{"compound": "Sn2Si2CGe3", "space_group": "Amm2, #38", "system": "under uniaxial strain of -4.5% in the [001] direction, other dimensions fixed", "method": "r²SCAN", "mean nearest-neighbour distance [Å]": 2.253, "shortest Ge nearest-neighbour distance [Å]": 2.314, "longest Ge bond length in the first coordination shell [Å]": 2.554}
{"compound": "BaPBiO6", "space_group": "P312", "system": "on the lattice of BaVBiO6", "method": "r²SCAN", "mean nearest-neighbour distance [Å]": 1.914, "mean P-site bond distance (CN = 6) [Å]": 1.757}
{"compound": "W2Pt3", "space_group": "I4/mmm", "system": "on the lattice of Cr2Pt3", "method": "GGA-PBEsol", "mean nearest-neighbour distance [Å]": 2.631, "mean W-site bond distance (CN = 12) [Å]": 2.662}
{"compound": "PbZn2SeTe2", "space_group": "Cm, #8", "system": "at the lattice parameters of PbCd2SeTe2", "method": "r²SCAN", "mean nearest-neighbour distance [Å]": 2.723, "mean Zn-site bond distance (CN = 4) [Å]": 2.726}
{"compound": "RuRh2Ag", "space_group": "P3m1, #156", "system": "at the lattice parameters of RuCo2Ag", "method": "r²SCAN", "mean nearest-neighbour distance [Å]": 2.585, "mean Rh-site bond distance (CN = 12) [Å]": 2.638}
{"compound": "Cs2KRbAu4Se4", "space_group": "Imm2, #44", "system": "under uniaxial strain of +2% in the [100] direction, other dimensions fixed", "method": "r²SCAN", "mean nearest-neighbour distance [Å]": 2.804, "shortest Se nearest-neighbour distance [Å]": 2.432, "longest Se bond length in the first coordination shell [Å]": 2.440}
{"compound": "YIrP2", "space_group": "I-4m2, #119", "system": "at the lattice parameters of YNiP2", "method": "GGA-PBEsol", "mean nearest-neighbour distance [Å]": 2.358, "mean Ir-site bond distance (CN = 4) [Å]": 2.229}
{"compound": "RuCu", "space_group": "P4/mmm, #123", "system": "at the lattice parameters of RuIr", "method": "GGA-PBEsol", "mean nearest-neighbour distance [Å]": 2.680, "mean Cu-site bond distance (CN = 12) [Å]": 2.683}